First-principles data

smithsonite (ZnCO₃) (R3̄c), under biaxial strain of -3% in the (112̄0) plane by DFT-HSE06 → calculated band gap 5.80 eV
ZrF₄ (Fdd2) by HSEsol+SOC → calculated band gap 8.35 eV
Mg₄SeTe₃ (R3m), under biaxial strain of -2.4% in the (0001) plane by mBJ → calculated band gap 2.98 eV
CsAuC₂ (P4/mmm) by DFT-PBEsol → calculated band gap 1.78 eV
Mg3MoP4 (Pmn21) by PBEsol+DMFT → calculated band gap 0.78 eV
K2ThGeSeS3 (Pm) by DFT-HSE06 → calculated band gap 2.30 eV
MgAg₂Al₂ (C2/m), at 3 gigapascals by DFT-r2SCAN → calculated band gap 0.00 eV
GaAl₄AsSb₄ (R3m), under biaxial strain of -1.5% in the (0001) plane by DFT-HSE06 → calculated band gap 0.53 eV
Sn₂PtS₄Se₂ (C2/m), under biaxial strain of +1% in the (100) plane by rVV10 (remark: doubtful: the gap is so narrow that the bands may be crossed or inverted) → calculated band gap 0.09 eV
Cd₂Zn₃S₂Se₃ (Imm2), under biaxial strain of +1% in the (001) plane by TASK → calculated band gap 2.48 eV
CdCu2SiSe4 (I-42m) by r²SCAN+rVV10 → calculated band gap 0.77 eV
GeSiCSn (Cc), at 5 gigapascals by mTASK → calculated band gap 0.44 eV
Sn₅Pb₄Si₃ (P3m1), with the lattice vectors of Sn₅Ge₄Si₃ by DFT-HSE06 → calculated band gap 0.00 eV
cubic perovskite BaCrO₃ by SCAN (remark: not the ground state) → calculated band gap 0.00 eV
Al₄PAs₂Sb (I4̄), with the lattice vectors of Ga₄PAs₂Sb by DFT-r2SCAN → calculated band gap 1.39 eV
Na₃HgF₆ (R3) by r²SCAN+SOC → calculated band gap 0.00 eV
PbMgS₂ (C2/m) by HISS+SOC → calculated band gap 1.28 eV
V₂Co₂SiGe (P4̄m2) by DFT-HSE06 → calculated band gap 1.52 eV
AlNbO₄ (P2₁2₁2) by GW (G0W0@r²SCAN) → calculated band gap 3.84 eV
MgCd₃Se₄ (P3m1) by DFT-HSE06 → calculated band gap 1.88 eV
Cs₂PtCl₂Br₂ (Pmm2), under biaxial strain of -2% in the (001) plane by TPSS → calculated band gap 1.99 eV
MgInAlO₄ (Imma) by DD-r²SCANH → calculated band gap 5.99 eV
coesite (SiO2) (C2/c), -1.2% biaxial strain in the (100) plane by DFT-PBEsol → calculated band gap 5.66 eV; vs experimental value: unstrained SiO2 (quartz, P3121): band gap = 9.0 eV (approximate)
Co₂MnNiB₂ (Fmm2), shear strain of +1.5% between the [001] and [100] directions by PBEsol+DMFT → calculated band gap 0.00 eV
InCrO₂ (R3̄m), under biaxial strain of +1% in the (112̄0) plane by DFT-r2SCAN → calculated band gap 0.00 eV
KMgCuS2 (P2/c), +3% shear strain between [001] and [010] by DFT-r2SCAN → calculated band gap 2.77 eV
Al₂P₂SeS₅ (Cm) by HSE06+D3(BJ) → calculated band gap 1.49 eV
Mg₂GeS₄ (I4̄2m) by DFT-HSE06 → calculated band gap 4.05 eV
CF₅NS₂ (P1̄) by HSE06+D3(BJ) → calculated band gap 4.68 eV
SnC₅Si₂ (Amm2) by DFT-PBEsol → calculated band gap 0.00 eV
BaPdAlGa (R3m) by DFT (LDA) → calculated band gap 0.00 eV
K₂BaSrI₆ (C2/m) by DFT-HSE06 → calculated band gap 4.65 eV